Sr2YSbO6 (space group R-3), (11-20) surface, 11.7 Å film; HISS; electron affinity 2.4 eV